DFT results

clean ruthenium (0001) surface, reaction Rh(acac)3 → C15H20O6Rh* + H* (by C-H scission; Rh(acac)3 = tris(acetylacetonato)rhodium), 1.57 nm² surface unit cell, gas-phase pressure of 10 Pa
functional: transition-state theory on optB88-vdW//r²SCAN+rVV10
remark: r2SCAN+rVV10 missed its lab check on sticking probabilities; crowded by its periodic images; the adsorbed molecule has a nearly broken bond; with estimated vibrations
Arrhenius activation energy of the reaction from the adsorbed state at 250 °C: 0.84 eV
log10 of the rate constant from the adsorbed state in s⁻¹ at 250 °C: 4.9

bare Mo(110), reaction [C6H13S]* + MoCl5 → Cl* + [C6H13S]MoCl4* at a full inhibitor layer of hexanethiol (bound by HexSH → C6H13S* + ½ H2; 5.9 per nm²), 1.54 nm² cell, gas at 10 Pa
functional: transition-state theory on optB88-vdW//r²SCAN+rVV10
remark: not checked against measurements; each molecule is taken to wait as the bound ion; from a constrained structure, not a true saddle; the adsorbed precursor is ionized, so this holds only at about one per cell; the top may be a constrained point on the way into the layer; with estimated vibrations
Arrhenius activation energy of the reaction from the adsorbed state at 400 °C: 2.77 eV
log10 of the rate constant from the adsorbed state in s⁻¹ at 400 °C: -8.6
log10 of the forward rate per site in s⁻¹ at 400 °C, ignoring the reverse reaction: -12.4

SiOCH, modeled as methylated amorphous SiO2 with 2.8 Si-CH3 and 1.4 OH per nm², reaction CCTBA → Co2(CO)5(C6H10)* + CO (CCTBA = dicobalt hexacarbonyl tert-butylacetylene), 1.45 nm² surface unit cell, gas-phase pressure of 10 Pa
functional: transition-state theory on ωB97M-V//r²SCAN+rVV10
remark: r2SCAN+rVV10 missed its lab check on sticking probabilities; from a constrained structure, not a true saddle; its electronic state is in doubt; one patch of a glass that a learned potential made; the slab may have a lower form; with estimated vibrations
Arrhenius activation energy of the reaction from the adsorbed state at 250 °C: 1.31 eV
log10 of the rate constant from the adsorbed state in s⁻¹ at 250 °C: -1.2
log10 of the reactive sticking probability at 250 °C: -12.9

hexagonal La2O3(0001) surface with a hydroxyl density of 10.0 OH/nm², reaction [C4H9S]* + Ru(EtCp)2 → EtCp* + [C4H9S]Ru(EtCp) (Ru(EtCp)2 = bis(ethylcyclopentadienyl)ruthenium) at a full inhibitor layer of butanethiol (bound by BuSH + OH* → C4H9S* + H2O; 5.8 per nm²), less one molecule per cell,, 1.20 nm² surface unit cell, gas-phase pressure of 10 Pa
functional: transition-state theory on r²SCAN+rVV10
remark: not checked against measurements; from a constrained structure, not a true saddle; other bonds change too; the slab has a lower form; the surface has many forms, and lower ones may exist; with estimated vibrations
Arrhenius activation energy of the reaction from the adsorbed state at 250 °C: 6.30 eV
log10 of the frequency factor for reaction of the adsorbed molecule in s⁻¹ at 250 °C: 12.8
log10 of the rate constant from the adsorbed state in s⁻¹ at 250 °C: -47.9
log10 of the reactive sticking probability at 250 °C: -59.5

wurtzite-type CoO(0001) surface with a bridging OH coverage of 5.7 nm⁻² (model of the native oxide of Co), reaction O-H* + HfCl4 → O-HfCl3* + HCl at a full inhibitor layer of butylphosphonic acid (bound by BuPO3H2 → PC4H10O3* + H*; 2.8 per nm²), less one molecule per cell,, 1.40 nm² surface unit cell, gas-phase pressure of 10 Pa
functional: transition-state theory on optB88-vdW//r²SCAN+rVV10
remark: not checked against measurements; from a constrained structure, not a true saddle; this method nearly closes the oxide's gap; with estimated vibrations
Arrhenius activation energy of the reaction from the adsorbed state at 250 °C: 1.44 eV
log10 of the rate constant from the adsorbed state in s⁻¹ at 250 °C: -0.8
log10 of the reactive sticking probability at 250 °C: 0.0

amorphous HfO2 with 6.7×10¹⁴ OH/cm², reaction O-H* + MoO2Cl2 → O-MoO2Cl* + HCl at a full inhibitor layer of bis(dimethylamino)dimethylsilane (bound by SiMe2(NMe2)2 + H* → SiC4H12N* + C2H7N; 1.7 per nm²), 1.19 nm² surface unit cell, gas-phase pressure of 10 Pa
functional: transition-state theory on rev-vdW-DF2//r²SCAN+rVV10
remark: not checked against measurements; a structure isn't fully relaxed; from a constrained structure, not a true saddle; one patch of a glass that a learned potential made; with estimated vibrations
Arrhenius activation energy of the reaction from the adsorbed state at 400 °C: 0.74 eV
log10 of the rate constant from the adsorbed state in s⁻¹ at 400 °C: 7.7
log10(k_−1/s⁻¹) for the reverse step at 400 °C: 12.5
log10 of the reactive sticking probability at 400 °C: -0.6

clean tungsten (110) surface, reaction HfCl4 → HfCl3* + Cl* at a full inhibitor layer of (tert-butyl)(dimethylamino)dimethylsilane (bound by SiMe2(tBu)(NMe2) → SiC8H20N* + ½ H2; 2.0 per nm²), less one molecule per cell,, 1.48 nm² surface unit cell, gas-phase pressure of 10 Pa
functional: transition-state theory on r²SCAN+rVV10
remark: not checked against measurements; with estimated vibrations
Arrhenius activation energy of the reaction from the adsorbed state at 250 °C: 0.48 eV
log10 of the frequency factor for reaction of the adsorbed molecule in s⁻¹ at 250 °C: 13.1
log10 of the rate constant from the adsorbed state in s⁻¹ at 250 °C: 8.5
log10(k_−1/s⁻¹) for the reverse step at 250 °C: 11.6
log10 of the forward rate per site in s⁻¹ at 250 °C, ignoring the reverse reaction: 4.1

amorphous WO3 slab with a surface OH density of 4.1 per nm², modeling the native oxide on tungsten, reaction [C4H9O3P]H* + MoO2Cl2 → [C4H9O3P]MoO2Cl* + HCl at a full inhibitor layer of butylphosphonic acid (bound by BuPO3H2 + OH* → PC4H10O3* + H2O; 1.4 per nm²), less one molecule per cell,, 1.46 nm² surface unit cell, gas-phase pressure of 10 Pa
functional: transition-state theory on optB88-vdW//r²SCAN+rVV10
remark: not checked against measurements; a lower path may exist; from a constrained structure, not a true saddle; one patch of a glass that a learned potential made; the products lie above the transition state; with estimated vibrations
Arrhenius activation energy of the reaction from the adsorbed state at 400 °C: 0.66 eV
log10 of the rate constant from the adsorbed state in s⁻¹ at 400 °C: 8.3
log10 of the reactive sticking probability at 400 °C: -4.2

clean copper (111) surface, reaction Co(iPr-amd)2 → C16H33CoN4* + H* (by C-H scission; Co(iPr-amd)2 = bis(N,N'-diisopropylacetamidinato)cobalt), 1.48 nm² surface unit cell, gas-phase pressure of 10 Pa
functional: transition-state theory on rev-vdW-DF2//r²SCAN+rVV10
remark: this method missed its lab check on sticking probabilities; a lower, reacted state exists; the adsorbed molecule has a nearly broken bond
Arrhenius activation energy of the reaction from the adsorbed state at 250 °C: 0.78 eV
log10 of the rate constant from the adsorbed state in s⁻¹ at 250 °C: 6.0

amorphous Si3N4 surface with 4.3 NH2 nm⁻² and 4.3 NH nm⁻², reaction CCTBA → Co2(CO)5(C6H10)* + CO (CCTBA = dicobalt hexacarbonyl tert-butylacetylene), 1.16 nm² surface unit cell, gas-phase pressure of 10 Pa
functional: transition-state theory on ωB97M-V//r²SCAN+rVV10
remark: r2SCAN+rVV10 missed its lab check on sticking probabilities; a lower, reacted state exists; its edge-sharing tetrahedra may be unusually reactive; its electronic state is in doubt; one patch of a glass that a learned potential made; the adsorbed and transition states count from slightly different forms of the surface; the reference surface relaxed to a lower form; the slab has a lower form
Arrhenius activation energy of the reaction from the adsorbed state at 250 °C: 1.22 eV
log10 of the rate constant from the adsorbed state in s⁻¹ at 250 °C: 2.8

bare TiN(100) surface, reaction MoO2Cl2 → MoO2Cl* + Cl* at a full inhibitor layer of 2,2,6,6-tetramethyl-3,5-heptanedione (enol) (bound by Hthd → C11H19O2* + ½ H2; 1.7 per nm²), 1.78 nm² surface unit cell, gas-phase pressure of 10 Pa
functional: transition-state theory on r²SCAN+rVV10
remark: not checked against measurements; from a constrained structure, not a true saddle; its electronic state is in doubt; the adsorbed precursor is ionized, so this holds only at about one per cell; the rate leaves out the wait in a deeper state, so may be far too fast; the top may be a constrained point on the way into the layer; with estimated vibrations
Arrhenius activation energy of the reaction from the adsorbed state at 400 °C: 0.27 eV
log10 of the frequency factor for reaction of the adsorbed molecule in s⁻¹ at 400 °C: 12.2
log10 of the rate constant from the adsorbed state in s⁻¹ at 400 °C: 10.2

a-TiO2 with chemisorbed Mo(NtBu)2(NMe2) (OH: 4.1 nm⁻², bound through O, formed from Mo(NtBu)2(NMe2)2 + O-H* with HNMe2 released), reaction Mo(NtBu)2(NMe2)* + H2 → MoH(NtBu)2* + HNMe2 (with further changes of bonds), 1.46 nm² surface unit cell, gas-phase pressure of 10 Pa
functional: transition-state theory on rev-vdW-DF2//r²SCAN+rVV10
remark: not checked against measurements; one patch of a glass that a learned potential made; other bonds change too; the precursor's own reaction is doubtful
Arrhenius activation energy of the reaction from the adsorbed state at 250 °C: 0.51 eV
log10 of the rate constant from the adsorbed state in s⁻¹ at 250 °C: 6.3
log10(k_−1/s⁻¹) for the reverse step at 250 °C: 4.4
−k_B d ln k_des/d(1/T) of the gaseous product at 250 °C: 0.80 eV
base-10 logarithm of the product desorption rate constant in s⁻¹ at 250 °C: 9.6
log10 of the reactive sticking probability at 250 °C: -7.9